Simulation summary

Task: estimate the r2SCAN+U result for Rb3ThU2O9 (space group P3m1).
Answer: distance to the next valence band of its spin 0.93 eV and distance to the valence top of the other spin 0.88 eV

Task: estimate the r2SCAN+rVV10 result for Ba3U2PuS9 (space group C2/m).
Answer: site moments (U) 1.56 μB and site moments (Pu) 4.50 μB

Q: What does hybrid DFT (HSE06) give for Pd2PtAu2 (space group R-3m)?
A: The calculated band gap is 0.00 eV.

Task: estimate the DFT (r2SCAN) result for Cu6FeGeSe8 (space group F-43m).
Answer: site moments (Cu) -0.12 μB and site moments (Fe) 3.34 μB

Task: estimate the hybrid DFT (HSE06) result for CrRuO4 (space group Cmmm).
Answer: calculated band gap 0.00 eV

Task: estimate the DFT (r2SCAN) result for Pt4AuZn (space group P4/mmm).
Answer: states at Fermi level with spin-orbit coupling 0.64 per eV per atom

Task: estimate the DFT (r2SCAN) result for AlGeP (space group P3m1).
Answer: electron mass (in the ab plane) 0.41 m_e and electron mass (along c) 0.33 m_e

Q: What does r2SCAN+rVV10 give for Y2Fe (space group I4/mmm)?
A: The resistivity times mean free path along worst axis is 21.4 ×10⁻¹⁶ Ω m².

Q: What does r2SCAN+U give for Cs3Hg2NiF9 (space group P-3m1)?
A: The distance to the next valence band of its spin is 0.19 eV.

Task: estimate the DFT (r2SCAN) result for Ag3TiF7 (space group R3m).
Answer: electron mass (in the ab plane) 0.82 m_e and electron mass (along c) 0.58 m_e

Q: What does DFT (r2SCAN) give for Ag4Au3Sn2 (space group C2/m)?
A: The mean Bader charge (Ag) is 0.07 e, the mean Bader charge (Au) is -0.48 e and the mean Bader charge (Sn) is 0.57 e.

Task: estimate the r2SCAN+rVV10 result for Rb3CeBi2S6 (space group C2/m).
Answer: calculated band gap 0.90 eV

Task: estimate the DFT (r2SCAN) result for W2Rh4Pt3 (space group C2/m).
Answer: states at Fermi level with spin-orbit coupling 0.86 per eV per atom and cohesive energy with spin-orbit coupling 5.95 eV/atom

Q: What does r2SCAN+rVV10 give for C4H14CdCl4N2 (space group P2_1/c)?
A: The electrons per atom (filled shells, N 2p) is 3.9, the band centre from the valence band top (filled shells, N 2p) is -7.20 eV, the electrons per atom (filled shells, H 1s) is 0.6, the band centre from the valence band top (filled shells, H 1s) is -5.26 eV, the electrons per atom (filled shells, Cd 4d) is 10 and the band centre from the valence band top (filled shells, Cd 4d) is -6.47 eV.

Q: What does DFT (r2SCAN) give for V3MoMn2 (space group P4/mmm)?
A: The elastic constant (C11) is 268 GPa, the elastic constant (C12) is 43.3 GPa, the elastic constant (C13) is 51.4 GPa, the elastic constant (C33) is 297 GPa, the elastic constant (C44) is 89.9 GPa and the elastic constant (C66) is 87.8 GPa.

Task: estimate the r2SCAN+rVV10 result for C13H14Cl2N4OZn (space group P2/c).
Answer: electrons per atom (filled shells, Zn 3d) 10, band centre from the valence band top (filled shells, Zn 3d) -4.72 eV, electrons per atom (filled shells, C 2p) 2.7, band centre from the valence band top (filled shells, C 2p) -4.89 eV, electrons per atom (filled shells, O 2p) 4.8 and band centre from the valence band top (filled shells, O 2p) -2.70 eV